DFT results

wurtzite AlN (P63mc) was studied in GW (G₀W₀@r²SCAN), where its theoretical band-gap energy equals 6.41 eV. Experimentally, it has a band gap of 6.1 eV. Within hybrid DFT (HSE06), BeZn$_{4}$S$_{5}$ (#82) is found to have a theoretical band-gap energy of 3.80 eV.